DFT results

According to r²SCAN+rVV10, RbAlI<sub>3</sub>(001) [P2<sub>1</sub>/c, #14] has a specific surface energy of 0.2 J/m². At the r²SCAN+rVV10 level, ordered ZnSnSb<sub>0.5</sub>P<sub>1.5</sub>(001) [C2, #5] shows a specific surface energy of 0.8 J/m².